{"formula": "Co at the symmetric (11-21)[1-100] tilt GB in Ru (hcp)", "case": "solute in place of Ru, solute density per area 1.19 nm⁻²", "xc": "r2SCAN + Landauer transport", "remark": "this method missed its lab check on pure metals' clean boundaries; what a magnetic solute adds depends strongly on the functional; the functionals differ on the solute's moment; may not be converged", "solute-induced increase in specific grain boundary resistance [fΩ m²]": 0.035, "ASR (area-specific resistance) [fΩ m²]": 0.431, "average probability of electron reflection [%]": 40.3, "Landauer conductance per unit cross-sectional area [×10¹⁵ S/m²]": 0.9345}
{"formula": "Si solute at a symmetric Σ11 (332)/[1-10] tilt boundary in BCC Mo", "case": "solute in place of Mo, solute density per area 4.3 nm⁻²", "xc": "LAK + Landauer transport", "remark": "the same calculation in r2SCAN missed its lab check on pure metals' clean boundaries; the solute changed the boundary's structure; may not be converged", "solute-induced increase in specific grain boundary resistance [fΩ m²]": 0.118, "ASR (area-specific resistance) [fΩ m²]": 1.08, "average probability of electron reflection [%]": 55.4, "Landauer conductance per unit cross-sectional area [×10¹⁵ S/m²]": 0.5155}
{"formula": "Ti-doped Σ3 (111)[1-10] coherent twin grain boundary of fcc Ir", "case": "solute in place of Ir, solute density per area 5.21 nm⁻²", "xc": "PBEsol with spin–orbit coupling + Landauer transport", "remark": "the same calculation in r2SCAN missed its lab check on pure metals' clean boundaries; may not be converged", "solute-induced increase in specific grain boundary resistance [fΩ m²]": 0.272, "ASR (area-specific resistance) [fΩ m²]": 0.410, "average probability of electron reflection [%]": 42.7, "Landauer conductance per unit cross-sectional area [×10¹⁵ S/m²]": 1.042}
{"formula": "Mn at the Σ17 (410)[001] symmetric tilt grain boundary in fcc Cu", "case": "substituting for Cu, 3.79 solute atoms per nm²", "xc": "PBEsol + Landauer transport", "remark": "the same calculation in r2SCAN missed its lab check on pure metals' clean boundaries; the functionals differ widely on the added resistance; what a magnetic solute adds depends strongly on the functional; may not be converged", "solute-induced increase in specific grain boundary resistance [fΩ m²]": 0.060, "ASR (area-specific resistance) [fΩ m²]": 0.188, "average probability of electron reflection [%]": 17.7, "Landauer conductance per unit cross-sectional area [×10¹⁵ S/m²]": 0.9376}
{"formula": "Ni substituting for Si at the asymmetric 104° grain boundary (2 -3 5)/(-1 0 -1) in MnP-type NiSi", "case": "lowest arrangement found, 3.16 antisite atoms per nm²", "xc": "LAK + Landauer transport", "remark": "the same calculation in r2SCAN missed its lab check on pure metals' clean boundaries; includes any change in the boundary's own structure; a lower structure may exist; may not be converged", "solute-induced increase in specific grain boundary resistance [fΩ m²]": -0.157}
{"formula": "L12 Al3Sc Σ5 (210)[001] symmetric tilt boundary with Si replacing Al", "case": "boundary loaded with 0.89 solute atoms per nm²", "xc": "LAK + Landauer transport", "remark": "the same calculation in r2SCAN missed its lab check on pure metals' clean boundaries; may not be converged", "solute-induced increase in specific grain boundary resistance [fΩ m²]": 0.080, "ASR (area-specific resistance) [fΩ m²]": 1.64, "average probability of electron reflection [%]": 48.5, "Landauer conductance per unit cross-sectional area [×10¹⁵ S/m²]": 0.2960}
{"formula": "Al-site Ni in the Σ5 (310)/[001] symmetric tilt GB of RuAl with the CsCl structure", "case": "boundary loaded with 1.18 solute atoms per nm²", "xc": "LDA + Landauer transport", "remark": "the same calculation in r2SCAN missed its lab check on pure metals' clean boundaries; what a magnetic solute adds depends strongly on the functional; the functionals differ on the solute's moment; may not be converged; its magnetic state is unsure", "solute-induced increase in specific grain boundary resistance [fΩ m²]": 0.030, "ASR (area-specific resistance) [fΩ m²]": 2.25, "average probability of electron reflection [%]": 74.7, "Landauer conductance per unit cross-sectional area [×10¹⁵ S/m²]": 0.3320}
{"formula": "N segregated to the Σ75 (3 -4 0)/(2 -11 10) asymmetric grain boundary (52.2°) in fcc Rh", "case": "lowest arrangement found, 3.69 solute atoms per nm²", "xc": "LAK + Landauer transport", "remark": "the same calculation in r2SCAN missed its lab check on pure metals' clean boundaries; the solute changed the boundary's structure; a lower structure may exist", "solute-induced increase in specific grain boundary resistance [fΩ m²]": 0.097, "ASR (area-specific resistance) [fΩ m²]": 0.499, "average electron reflection coefficient, incident from the (3 -4 0) grain [%]": 54.1, "average electron reflection coefficient, incident from the (2 -11 10) grain [%]": 53.7, "Landauer conductance per unit cross-sectional area [×10¹⁵ S/m²]": 1.080}